Simulation summary

DD-PBE0 on HSE06 geometries predicts that Hf-site Si paired with Hf-site Sc (Si_Hf–Sc_Hf) in polar orthorhombic HfO2 (Pca2_1) (charge 0, spin 1/2, about C1 symmetry, nucleus: Hf with 7 O at 2.03 to 2.29 Å, 4.77 Å from the atom with the most spin) (remark: a lower, rearranged state exists; the electron may be partly the host's own; the isotropic part lacks core polarization) has an isotropic ¹⁷⁷Hf hyperfine coupling a of 1.89 MHz and an axial ¹⁷⁷Hf hyperfine coupling b (A∥ = a + 2b) of 0.33 MHz.